First-principles data

Calculations on the Y$_3$Pd$_2$ (10$\bar{1}$1) surface (R$\bar{3}$) with r2SCAN yield a surface energy of 1.04 J/m².
Calculations on the NaAgAu$_2$Hf$_2$O$_6$ (100) surface (C2/m) with r2SCAN yield a surface energy of 0.80 J/m².
With r2SCAN, we obtain for the (010) surface of Sc2TeS2 (Fdd2) a surface energy of 0.41 J/m².
Calculations on the γ-MoNi$_3$ (100) surface (no spin) with r2SCAN yield a surface energy of 2.50 J/m².
With r2SCAN, we obtain for the ScTi$_2$GeN$_2$ (10$\bar{1}$1) surface (P6$_3$mc) a surface energy of 1.63 J/m².
Calculations on the LiCuGa$_2$O$_4$ (010) surface (Pc) with r2SCAN yield a surface energy of 1.13 J/m².
With r2SCAN, we obtain for the ErMgPd (0001) surface (P$\bar{6}$2m) a surface energy of 1.15 J/m².
Calculations on the Mg$_2$Cu$_3$Be (11$\bar{2}$2) surface (P6$_3$/mmc) with PBEsol yield a surface energy of 1.57 J/m².
With r2SCAN, we obtain for the (11-21) surface of Sr3Ga3Ge2SbO14 (P321) a surface energy of 1.15 J/m².
Calculations on the rock-salt cadmium(II) selenide (311) surface with r2SCAN yield a surface energy of 0.38 J/m².
With r²SCAN+rVV10, we obtain for the TaNi$_5$BiSe (010) surface (Cmmm) (no spin) a surface energy of 0.34 J/m².
Calculations on the La$_2$GdHfO$_5$N (110) surface (Cmc2$_1$) with r2SCAN yield a surface energy of 1.15 J/m².